Calculated properties

crystal  symmetry  case  theory  remark  result
ScSiO  R$\bar{3}$m  -  HSE06  -  minimum optical phonon frequency ω$_{min}$ at the Γ point (imaginary modes negative) 154.2 cm⁻¹
Cu$_{5}$Pb  C2/m  -  PET-MAD-S 1.6 (machine-learned potential)  -  minimum optical phonon frequency ω$_{min}$ at the Γ point (imaginary modes negative) 79.80 cm⁻¹
Mn2CoSn3  Cmmm  -  PET-OMat-S (machine-learned potential)  -  minimum optical phonon frequency ω$_{min}$ at the Γ point (imaginary modes negative) 90.44 cm⁻¹
PoSbBr  P3m1  -  rev-vdW-DF2  -  minimum optical phonon frequency ω$_{min}$ at the Γ point (imaginary modes negative) 68.01 cm⁻¹
Sc$_{5}$GeTe$_{4}$  I4/m  -  PET-MAD-S 1.6 (machine-learned potential)  -  minimum optical phonon frequency ω$_{min}$ at the Γ point (imaginary modes negative) 61.03 cm⁻¹
KScTe2  R-3m  -  LDA  -  minimum optical phonon frequency ω$_{min}$ at the Γ point (imaginary modes negative) 96.26 cm⁻¹
Zr5Bi  Cmmm  -  GGA-PBEsol  -  minimum optical phonon frequency ω$_{min}$ at the Γ point (imaginary modes negative) 63.38 cm⁻¹
Hf$_{6}$CdBi$_{2}$  P$\bar{6}$2m  -  SevenNet-l3i5 (machine-learned potential)  doubtful: it relaxed to a cell whose proportions differ from the given one's by over 8%  minimum optical phonon frequency ω$_{min}$ at the Γ point (imaginary modes negative) 51.03 cm⁻¹
TaRu2P2  P-3m1  -  SevenNet-l3i5 (machine-learned potential)  -  minimum optical phonon frequency ω$_{min}$ at the Γ point (imaginary modes negative) 87.81 cm⁻¹
InGaZnO$_{4}$  R3m  -  GGA-PBEsol  -  minimum optical phonon frequency ω$_{min}$ at the Γ point (imaginary modes negative) 86.61 cm⁻¹
Li2O8IBr  I-4m2  -  GGA-PBEsol  -  minimum optical phonon frequency ω$_{min}$ at the Γ point (imaginary modes negative) 27.92 cm⁻¹; one-third of the trace of the high-frequency dielectric tensor 2.807; directionally averaged long-wavelength refractive index 1.675; optical anisotropy Δn (n$_{e}$ − n$_{o}$) -0.009
TaMo$_{3}$Ir$_{2}$Co$_{2}$  Fmm2  -  PET-OMat-S (machine-learned potential)  -  minimum optical phonon frequency ω$_{min}$ at the Γ point (imaginary modes negative) 93.84 cm⁻¹
Mn2AlPt  P4/mmm  -  HSE06  not the ground state  minimum optical phonon frequency ω$_{min}$ at the Γ point (imaginary modes negative) 136.1 cm⁻¹
Ni4Cu2InGa  I4/mmm  -  PET-OMat-S (machine-learned potential)  -  minimum optical phonon frequency ω$_{min}$ at the Γ point (imaginary modes negative) 65.64 cm⁻¹
Mn$_{4}$PtPd$_{2}$Ni$_{3}$  P4mm  -  GGA-PBEsol  -  minimum optical phonon frequency ω$_{min}$ at the Γ point (imaginary modes negative) 60.54 cm⁻¹
ordered GeS$_{0.5}$Se$_{0.5}$  P4/mmm  -  GGA-PBEsol  -  minimum optical phonon frequency ω$_{min}$ at the Γ point (imaginary modes negative) -110.4 cm⁻¹
Cu$_{4}$Zn$_{5}$  I4/mmm  -  PET-MAD-S 1.6 (machine-learned potential)  doubtful: it relaxed to a cell whose proportions differ from the given one's by over 8%  minimum optical phonon frequency ω$_{min}$ at the Γ point (imaginary modes negative) 118.2 cm⁻¹
Ag2Hg2TiS4  I-42m  -  GGA-PBEsol  -  minimum optical phonon frequency ω$_{min}$ at the Γ point (imaginary modes negative) -59.15 cm⁻¹
Au$_{7}$Si  Fm$\bar{3}$m  -  PET-OMat-S (machine-learned potential)  -  minimum optical phonon frequency ω$_{min}$ at the Γ point (imaginary modes negative) -46.45 cm⁻¹
In$_{3}$GeBi  P2$_{1}$/m  -  GGA-PBEsol  -  minimum optical phonon frequency ω$_{min}$ at the Γ point (imaginary modes negative) 24.74 cm⁻¹
GaAl$_{2}$P$_{3}$  P3m1  -  PBEsol+D3(BJ)  -  minimum optical phonon frequency ω$_{min}$ at the Γ point (imaginary modes negative) 76.75 cm⁻¹
MnFe$_{5}$Ni$_{6}$  Cmmm  -  SevenNet-0 (machine-learned potential)  -  minimum optical phonon frequency ω$_{min}$ at the Γ point (imaginary modes negative) 94.84 cm⁻¹
CuSnSb  P3m1  -  GGA-PBEsol  -  minimum optical phonon frequency ω$_{min}$ at the Γ point (imaginary modes negative) 92.61 cm⁻¹
In3GaP4  Amm2  +0.75% biaxial strain in the (001) plane  r²SCAN  -  minimum optical phonon frequency ω$_{min}$ at the Γ point (imaginary modes negative) 57.09 cm⁻¹